{"formula": "Rb2Na2ZnP2", "sg": "R-3m", "case": "gap: HSE06, wavelength: 589, thickness: 500", "xc": "an independent-particle absorption spectrum (r²SCAN, shifted to HSE06's gap)", "calculated height of the onset of absorption above the band gap [eV]": 0.73, "spread of the onset of absorption between polarisations [eV]": 0.59, "absorption coefficient at 589 nm [per μm]": 0.74, "limiting solar efficiency of a film 500 nm thick [%]": 14.8}
{"formula": "SnI2", "sg": "C2/m", "xc": "r²SCAN+rVV10", "density [g/cm³]": 5.38, "energy above competing phases [meV/atom]": -182, "cohesive energy [eV/atom]": 2.64, "expt.": "density = 5.28 g/cm³ (298 K), cohesive energy = 2.27 eV per atom (heats of formation)"}